Rh3In5GaTe in Fmm2 by RPBE (remark: +2.03 eV and +1.82 eV on other faces) => difference in adsorption energy (O minus CO) calculated with the RPBE functional 2.10 eV
TiPd₁₂ in Im3̄ by RPBE (remark: +1.67 eV and +1.87 eV on other faces) => difference in adsorption energy (O minus CO) calculated with the RPBE functional 2.23 eV
Rh₃In₆Te in Fmm2 by RPBE (remark: +2.18 eV and +1.97 eV on other faces) => difference in adsorption energy (O minus CO) calculated with the RPBE functional 2.29 eV